Calculated properties

## Au3Sr on amorphous ZrO2
r2SCAN meta-GGA results
remark: a learned potential made the glass; this method failed a lab check: effective work function on HfO₂
effective work function: 3.76 eV

## a-HfO2 with an AlBa overlayer
r2SCAN meta-GGA results
remark: a learned potential made the glass; this method failed a lab check: effective work function on HfO₂
effective work function: 3.24 eV

## a-ZrO2 with a Pd overlayer
r2SCAN meta-GGA results
remark: a learned potential made the glass; this method failed a lab check: effective work function on HfO₂
effective work function: 4.96 eV

## a-Al2O3 with an Au3Ca overlayer
r2SCAN meta-GGA results
remark: a learned potential made the glass; this method failed a lab check: effective work function on HfO₂
effective work function: 3.88 eV

## a-Al2O3 with an Au3Ir overlayer
r2SCAN meta-GGA results
remark: a learned potential made the glass; this method failed a lab check: effective work function on HfO₂
effective work function: 5.08 eV

## a-ZrO2 with an Ir3La overlayer
r2SCAN meta-GGA results
remark: a learned potential made the glass; this method failed a lab check: effective work function on HfO₂
effective work function: 3.84 eV

## a-Al2O3 with a PtRe overlayer
r2SCAN meta-GGA results
remark: a learned potential made the glass; this method failed a lab check: effective work function on HfO₂
effective work function: 4.88 eV

## a-Al2O3 with an AgAu overlayer
r2SCAN meta-GGA results
remark: a learned potential made the glass; this method failed a lab check: effective work function on HfO₂
effective work function: 4.36 eV

## a-Al2O3 with an AlSi3 overlayer
r2SCAN meta-GGA results
remark: a learned potential made the glass; this method failed a lab check: effective work function on HfO₂
effective work function: 3.81 eV

## AlCa on amorphous HfSiO4
r2SCAN meta-GGA results
remark: a learned potential made the glass; this method failed a lab check: effective work function on HfO₂
effective work function: 3.47 eV